crystal  theory  remark  r(Cu···I) of the scissile bond in the transition structure [Å]  dTS(Al-I), forming bond [Å]  ν‡ (magnitude of the imaginary frequency, fixed slab) [cm^-1]  zero-point energy correction to the forward activation energy [eV]
surface reaction AlH2* + CuI* ⟶ AlH2I* + Cu* on the Al-terminated (001) slab of θ-phase CuAl2  rev-vdW-DF2  the surface itself rearranges  3.26  3.56  26  0.01